| Formula | Case | Method | Remark | Reaction energy for dissociation at 0 K [eV] |
|---|---|---|---|---|
| the gas-phase dissociation Rh(NMe2)⁺ → Rh + NMe2⁺ (rearranged) | - | ωB97M-V//ωB97X-D3(BJ) | not checked against measurements; a ground state's spin is unsure; an atom's spin-orbit lowering may be too small | 1.32 |
| gas-phase dissociation Co(CO)(NO)(NCMe)⁻ (rearranged) → Co(CO)(NO)⁻ + MeCN | NCMe: acetonitrile | ωB97M-V//ωB97X-D3(BJ) | not checked against measurements; the double hybrid and the other functionals disagree; the ion may have a lower form; spin-contaminated | 0.52 |
| gas-phase dissociation LaEt2(NH2)⁺ → LaEt2 + NH2⁺ | - | ωB97M-V//ωB97X-D3(BJ) | not checked against measurements | 8.74 |
| gas-phase dissociation CoCp(thf)⁻ (in loosely held pieces) → Co(thf) + Cp⁻ | thf: tetrahydrofuran | ωB97M-V//ωB97X-D3(BJ) | not checked against measurements; the ion is at best metastable; a dipole-bound anion wouldn't show in this basis | 1.32 |
| the gas-phase dissociation BCpMe2⁻ → BMe2⁻ + Cp | - | ωB97M-V//ωB97X-D3(BJ) | not checked against measurements | 3.67 |
| the gas-phase dissociation SeMe(tBu)⁻ (in loosely held pieces) → Se(tBu) + CH3⁻ | - | ωB97M-V//ωB97X-D3(BJ) | not checked against measurements; the ion is at best metastable | 2.09 |
| gas-phase dissociation Hf(NHtBu)(OMe)3⁻ → Hf(NHtBu)(OMe)2⁻ + OCH3 | - | ωB97M-V//ωB97X-D3(BJ) | not checked against measurements; the ion is at best metastable | 4.18 |
| formation of the Ru(PF3)4⁻ product ion from gas-phase Ru(PF3)5⁻ by PF3 loss | - | ωB97M-V//ωB97X-D3(BJ) | not checked against measurements | 0.24 |
| gas-phase dissociation W(C2Me2)(CO)5⁺ → W(CO)5 + MeC≡CMe⁺ | C2Me2: 2-butyne | ωB97M-V//ωB97X-D3(BJ) | not checked against measurements | 3.74 |
| the gas-phase dissociation PtCpMe3⁺ → PtCpMe2 + CH3⁺ | - | ωB97M-V//ωB97X-D3(BJ) | not checked against measurements | 4.22 |
| the gas-phase dissociation ScPhCl2⁺ (rearranged) → ScCl2 + Ph⁺ | - | ωB97M-V//ωB97X-D3(BJ) | not checked against measurements; unsure, as CCSD(T) disagrees | 3.44 |
| gas-phase dissociation Co(CO)(NO)(thf)⁻ (in loosely held pieces) → Co(NO)(thf)⁻ (as loosely held pieces) + CO | thf: tetrahydrofuran | ωB97M-V//ωB97X-D3(BJ) | not checked against measurements; spin-contaminated | 1.81 |
| gas-phase fragmentation of LaCl2(NiPr2)⁺ to Cl⁺ and neutral LaCl(NiPr2) | - | ωB97M-V//ωB97X-D3(BJ) | not checked against measurements | 11.17 |
| the gas-phase dissociation Ti(OMe)4(SMe2)⁺ → Ti(OMe)4 + Me2S⁺ | - | ωB97M-V//ωB97X-D3(BJ) | not checked against measurements | 1.22 |
| the gas-phase dissociation BH(tBu)2⁺ → B(tBu)2 + H⁺ | - | ωB97M-V//ωB97X-D3(BJ) | not checked against measurements | 9.10 |
| the gas-phase dissociation BCl2(hfac)⁻ → BCl(hfac)⁻ + Cl | hfac: hexafluoroacetylacetonato | ωB97M-V//ωB97X-D3(BJ) | not checked against measurements | 3.49 |
| gas-phase dissociation MoO2(NH2)(iPr-amd)⁻ → MoO(NH2)(iPr-amd)⁻ + O | iPr-amd: N,N'-diisopropylacetamidinato | ωB97M-V//ωB97X-D3(BJ) | not checked against measurements | 6.41 |
| the gas-phase dissociation Pt(CO)3(SMe2)⁺ → Pt(CO)3 + Me2S⁺ | - | ωB97M-V//ωB97X-D3(BJ) | not checked against measurements | 1.70 |
| gas-phase dissociation NbF5(py)⁺ → NbF4(py) + F⁺ | py: pyridine | ωB97M-V//ωB97X-D3(BJ) | not checked against measurements | 12.58 |
| gas-phase dissociation Ge(NMe2)4⁺ → Ge(NMe2)3 + NMe2⁺ (rearranged) | - | ωB97M-V//ωB97X-D3(BJ) | not checked against measurements | 1.67 |
| the gas-phase dissociation W(CO)5(thf)⁻ (in loosely held pieces) → W(CO)4(thf)⁻ + CO | thf: tetrahydrofuran | ωB97M-V//ωB97X-D3(BJ) | not checked against measurements | 1.61 |
| gas-phase dissociation BMe2(CH2Ph)⁻ (rearranged) → BMe2⁻ + CH2Ph | - | ωB97M-V//ωB97X-D3(BJ) | not checked against measurements; the ion is at best metastable | 3.46 |
| gas-phase dissociation tmeda⁺ → (CH3)2NCH2CH2 + NMe2⁺ (rearranged) | parent molecule: tetramethylethylenediamine | ωB97M-V//ωB97X-D3(BJ) | not checked against measurements | 1.84 |
| gas-phase dissociation ZrCp(NMe2)2⁺ → ZrCp(NMe2) + NMe2⁺ (rearranged) | - | ωB97M-V//ωB97X-D3(BJ) | not checked against measurements | 4.37 |